First-principles data

crystal, symmetry, functional, volume per atom [Å^3/atom]
HfTa3Si4, Pmm2, PET-OMAD-S (machine-learned potential), 16.1
cubic In2Cu, "Fm-3m, no. 225", MS2, 20.2